First-principles data

| formula | system | method | remark | result |
|---|---|---|---|---|
| bare (10-10) face of ruthenium | reaction aniline → C6H6N* + H* (by C-H scission), 0.92 nm² supercell | optB88-vdW//r2SCAN+rVV10 | not checked against measurements; its electronic state is in doubt; r2SCAN+rVV10's magnetism here may be an artefact | final-state energy with products adsorbed, relative to reactants at infinite separation -2.94 eV |
| amorphous TiO$_{2}$ film surface with an areal OH density of 4.1/nm² | reaction Ru(tmm)(CO)3 → Ru(tmm)(CO)2* + CO (Ru(tmm)(CO)3 = tricarbonyl(trimethylenemethane)ruthenium) at a full inhibitor layer of acetic acid (bound by AcOH + OH* → C2H3O2* + H2O; 4.1 per nm²), 1.46 nm² supercell | r2SCAN+rVV10 | not checked against measurements; one patch of a glass that a learned potential made | final-state energy with products adsorbed, relative to reactants at infinite separation 0.72 eV; E(separated products) − E(separated reactants) 0.87 eV |
| reaction N(CH3)2* → CH3NCH2* + H* on Si-terminated ZrSi2(021) (axes c < a < b) | - | optB88-vdW//rev-vdW-DF2 | not checked against measurements | reaction energy for separately adsorbed reactants and products 0.32 eV |
| the reaction HCN* → CH* + N* on Si/Ti-terminated C54-TiSi2(131) (axes a < b < c) | - | optB88-vdW//rev-vdW-DF2 | not checked against measurements; the surface itself rearranges | reaction energy for separately adsorbed reactants and products -1.16 eV |
| OH-terminated a-InGaZnO$_{4}$, 6.9 OH/nm² | etch step *Ga + *OH + HF(g) + HF(g) → *Ga-F + HF(g) + H2O(g) (HF turning OH into H2O, with a second HF as the proton's relay, with its F going to Ga), 1.16 nm² surface cell | rev-vdW-DF2//r2SCAN+rVV10 | not checked against measurements; one patch of a glass that a learned potential made; the product is barely a minimum; the surface is metastable, as it has a lower form | reaction energy with products still adsorbed, relative to the separated reactants -1.66 eV; energy to desorb both gaseous products 1.30 eV |
| reaction Ti(Cp)* → Ti* + (Cp)* on Al-terminated Al3Ti(110) | - | r2SCAN+rVV10//rev-vdW-DF2 | this method puts whole depositions too far uphill | reaction energy for separately adsorbed reactants and products 2.22 eV |
| amorphous SiO$_{2}$ with a methylated surface, used as a model of SiOCH, having 2.8 Si-CH$_{3}$ and 1.4 OH per square nanometer | reaction O-H* + SiMe2Cl2 → O-SiMe2Cl* + HCl (SiMe2Cl2 = dichlorodimethylsilane), 1.45 nm² supercell | ωB97M-V//r2SCAN+rVV10 with a CCSD(T) cluster correction | not checked against measurements; one patch of a glass that a learned potential made; the slab may have a lower form | final-state energy with products adsorbed, relative to reactants at infinite separation -0.83 eV; E(separated products) − E(separated reactants) -0.53 eV; energy cost of desorbing the volatile by-product 0.30 eV |
| Si$_{0.5}$Ge$_{0.5}$(100)(2×1) with one Cl per dimer atom | etch step (*Si)SiCl3 + *Ge-Cl → *Si-*Ge + SiCl4(g), where the two that stay were already bonded before the step (SiCl4 leaving, with a neighbour's Cl; once the site has reacted with 2 HCl), 1.22 nm² surface cell | rev-vdW-DF2//r2SCAN+rVV10 | r2SCAN+rVV10 missed its lab check on desorption; includes the strain of a crowded layer; one random arrangement of the alloy | overall reaction energy to the desorbed products 0.29 eV; energy of the desorbed gaseous product relative to its adsorbed state 0.14 eV |